## rhombohedral PtSr₂ in R3̄m
SevenNet-l3i5 (machine-learned potential) results
elastic constant C44: 5.56 GPa
Poisson's ratio (Hill average): 0.314
longitudinal speed of sound in a polycrystal: 2.141 km/s
transverse speed of sound in a polycrystal: 1.114 km/s
elastic Debye temperature: 109.1 K

## orthorhombic In₄Sb₃Se in Cmmm
DFT-r2SCAN results
density: 6.840 g/cm³
mean distance to the nearest neighbour: 3.008 Å
lattice constant a: 8.604 Å
lattice constant b: 12.06 Å
lattice constant c: 4.228 Å
mean distance from the In site to its 6 nearest neighbours: 3.016 Å

## monoclinic GaRu₄Y₄ in C2/m
DFT-r2SCAN results
density of states within about 0.2 eV of the Fermi level: 0.733 states/eV per atom
shear modulus (Hill average): 33.86 GPa
Young's modulus (Hill average): 91.21 GPa
Poisson's ratio (Hill average): 0.347
longitudinal speed of sound in a polycrystal: 4.486 km/s
transverse speed of sound in a polycrystal: 2.172 km/s

## monoclinic Cr₂Ta₅ in C2/m
DFT-PBEsol results
bulk modulus: 220 GPa

## TiCo2Si6 in P-3m1, -2% biaxial strain in the (11-20) plane
revTPSS results
density of states within about 0.2 eV of the Fermi level: 0.354 states/eV per atom

## trigonal Ta₂MoSe₃Te₃ in P3m1, constrained to the MoPt₂Se₃Te₃ lattice
SCAN+rVV10 results
density of states within about 0.2 eV of the Fermi level: 0.637 states/eV per atom

## ZrPdGa in P63/mmc
DFT-HSE06 results
volume: 17.1 Å³/atom

## tetragonal Al₄Ti₂Y in I4/mmm
MACE-MPA-0 (machine-learned potential) results
formation energy: -0.44 eV/atom

## monoclinic C₂H₃AuClN in P2₁/m, at 2 GPa
r2SCAN+D3(BJ) results
lattice constant a: 3.655 Å
lattice constant b: 5.924 Å
lattice constant c: 9.048 Å
density: 4.639 g/cm³
mean distance to the nearest neighbour: 1.357 Å
shortest distance from Cl to its first shell of neighbours: 2.283 Å

## orthorhombic GaPdSc in Pnma
SevenNet-l3i5 (machine-learned potential) results
bulk modulus: 103 GPa

## tetragonal AuLa₂LiO₂Te₂ in P4̄m2
TM results
volume: 21.1 Å³/atom

## HfTi2Zn2Al2 in Cm, Cm order with 70% unlike pairs
r2SCAN+SOC results
density of states within about 0.4 eV of the Fermi level: 0.685 states/eV per atom

## rhombohedral Cr₆Ti₇ in R3̄m
RPA@r2SCAN results
formation energy: 0.03 eV/atom

## tetragonal VMo₄N₄ in I4/m
r2SCAN+SOC results
formation energy: -0.48 eV/atom

## tetragonal Au₄HfSc₅ in P4/mmm
r2SCAN+rVV10 results
formation energy: -0.68 eV/atom

## monoclinic In₃Cs₂I₂Br₃ in C2/m
DFT-HSE06 results
calculated smallest direct gap: 2.873 eV
hole mass (harmonic mean over directions): 0.903 m_e